CHGNet 0.3.0 (machine-learned potential) run on rhombohedral F2KNa (R-3m), +4.5% shear strain between [11-20] and [0001] finished: strain energy = 1.949 meV/atom, σ_shear = 0.897 GPa